[Rh(C6H5N3)(H2O)5]³⁺ in aqueous solution (octahedral, singlet, ligand bound by 1 ring N, protonated at ring N; ligand, in any protonation state: benzotriazole) was studied in B3LYP-D4/C-PCM with no outer waters, where its bond length from Rh to the ligand's ring N equals 1.998 Å, its shortest bond length from Rh to water equals 2.041 Å and its longest bond length from Rh to water equals 2.084 Å.